First-principles data

## Zr3O3N2 [Cm], O on N's site, site 2a at 0.56 0 0.36, in the growth that favours it most
r2SCAN with HSE06 band edges results
remark: further charges may be stable
energy of defect formation with the Fermi level at the gap centre: -0.50 eV

## Sr2CrN3 [P-1], O on N's site, site 2i at 0.4 0.84 0.91, in the growth that favours it most
r2SCAN with HSE06 band edges results
remark: further charges may be stable
energy of defect formation with the Fermi level at the gap centre: 0.66 eV

## cubic ZrBaO₃, vanadium atom occupying a zirconium lattice site, under the most favorable growth conditions for the defect
r2SCAN with HSE06 band edges results
energy of defect formation with the Fermi level at the gap centre: 0.55 eV

## HfLi₂F₆ [P3̄1m], fluorine self-interstitial (Fᵢ), under the most favorable growth conditions for the defect
r2SCAN with HSE06 band edges results
energy of defect formation with the Fermi level at the gap centre: 0.11 eV

## Mg₂SeS [P3m1], manganese atom occupying a magnesium lattice site (Mn_Mg), Wyckoff 1b, x = 1/3, y = 2/3, z = 0.48, at the chemical potential limit most favourable to the defect
r2SCAN with HSE06 band edges results
energy of defect formation with the Fermi level at the gap centre: 0.06 eV

## Ti₃O₃N₂ [Cmcm], sulfur atom occupying a nitrogen lattice site (S_N), in equilibrium with the competing phases the host would decompose into
r2SCAN with HSE06 band edges results
remark: further charges may be stable
energy of defect formation with the Fermi level at the gap centre: 0.95 eV

## CaGeO₃ perovskite [Pnma], aluminum atom occupying a germanium lattice site (Al_Ge), under the most favorable growth conditions for the defect
r2SCAN with HSE06 band edges results
energy of defect formation with the Fermi level at the gap centre: 0.79 eV

## Y2Se3 [Fddd], Gd on Y's site, site 16g at 0.12 0.12 0.38, in the growth that favours it most
r2SCAN+rVV10 with HSE06 band edges results
energy of defect formation with the Fermi level at the gap centre: 0.08 eV

## tetragonal YNbO4 [I41/a], interstitial Nb, in the growth that favours it most
r2SCAN with HSE06 band edges results
energy of defect formation with the Fermi level at the gap centre: 0.14 eV

## TiZr₃Sr₄O₁₂ [P1̄], niobium atom occupying a zirconium lattice site (Nb_Zr), 1e site at (0.5, 0.5, 0), most favorable growth conditions for the defect
r2SCAN with HSE06 band edges results
remark: further charges may be stable
energy of defect formation with the Fermi level at the gap centre: -1.66 eV

## β-NbON, vacancy on the oxygen sublattice (V_O), in equilibrium with the competing phases the host would decompose into
r2SCAN with HSE06 band edges results
remark: further charges may be stable
energy of defect formation with the Fermi level at the gap centre: 0.03 eV

## ZrNBr [R3̄m], niobium atom occupying a zirconium lattice site (Nb_Zr), under the most favorable growth conditions for the defect
r2SCAN+rVV10 with HSE06 band edges results
remark: further charges may be stable
energy of defect formation with the Fermi level at the gap centre: -0.25 eV

## Ge₂TeSe [R3m], tellurium self-interstitial (Teᵢ), under the most favorable growth conditions for the defect
r2SCAN+rVV10 with HSE06 band edges results
remark: further charges may be stable
energy of defect formation with the Fermi level at the gap centre: 0.45 eV

## K2NiF4-type SnBa₂O₄, interstitial hydrogen atom (Hᵢ), under the most favorable growth conditions for the defect
r2SCAN with HSE06 band edges results
energy of defect formation with the Fermi level at the gap centre: 0.52 eV

## m-HfO₂, phosphorus atom occupying a hafnium lattice site (P_Hf), under the most favorable growth conditions for the defect
r2SCAN with HSE06 band edges results
energy of defect formation with the Fermi level at the gap centre: 2.72 eV

## ThNF [R3̄m], fluorine-on-nitrogen antisite (F_N), under the most favorable growth conditions for the defect
r2SCAN with HSE06 band edges results
remark: further charges may be stable
energy of defect formation with the Fermi level at the gap centre: -1.11 eV